{"formula": "reaction Ni(CO)* → Ni* + CO* on Ni-terminated δ-Ni2Si(100) (axes b < a < c)", "xc": "r2SCAN+rVV10//rev-vdW-DF2", "remark": "the same calculation in rev-vdW-DF2 missed its lab check", "activation barrier relative to the adsorbed reactant [eV]": 0.45}
{"formula": "splitting of surface-bound CHCHCHC into surface-bound CHCHC and CH on the Si-terminated (210) face of HfSi (b shortest, a longest)", "xc": "rev-vdW-DF2", "remark": "this method missed its lab check", "activation barrier relative to the adsorbed reactant [eV]": 1.31}
{"formula": "MoO(OH)I2(a) → MoOI2(a) + OH(a) on the molybdenum (110) surface", "xc": "r2SCAN+rVV10//rev-vdW-DF2", "remark": "the same calculation in rev-vdW-DF2 missed its lab check; further bonds break past the saddle", "activation barrier relative to the adsorbed reactant [eV]": 0.47}
{"formula": "dissociation of adsorbed NH2N into adsorbed NHN and H on Ir(111)", "xc": "r2SCAN+rVV10//rev-vdW-DF2", "remark": "the same calculation in rev-vdW-DF2 missed its lab check", "activation barrier relative to the adsorbed reactant [eV]": 1.11}
{"formula": "dissociation of adsorbed Ru(C2H5)F4 into adsorbed Ru(C2H4)F4 and H on Ru(0001)", "xc": "RPBE//rev-vdW-DF2", "activation barrier relative to the adsorbed reactant [eV]": 0.96}
{"formula": "surface reaction Al(Me-amd)Cl(ads) → AlCl(ads) + Me-amd(ads) on CoAl(110) with mixed Al/Co termination", "case": "Me-amd: N,N'-dimethylacetamidinate", "xc": "r2SCAN+rVV10//rev-vdW-DF2", "remark": "the same calculation in rev-vdW-DF2 missed its lab check; the slab's lower magnetic state isn't used", "activation barrier relative to the adsorbed reactant [eV]": 0.19}
{"formula": "dissociation of adsorbed AlHBr2 into adsorbed AlBr2 and H on W(110)", "xc": "r2SCAN+rVV10//rev-vdW-DF2", "remark": "the same calculation in rev-vdW-DF2 missed its lab check", "activation barrier relative to the adsorbed reactant [eV]": 0.19, "saddle-point energy with respect to the gaseous reactant [eV]": -3.18}
{"formula": "SiHOC(CH3)(CHC(CH3)(O))* → acac* + SiH* on Rh(211)", "case": "acac: acetylacetonate", "xc": "rev-vdW-DF2", "remark": "this method missed its lab check; a bond is so stretched that an adsorbate may be little more than its pieces", "activation barrier relative to the adsorbed reactant [eV]": 0.32}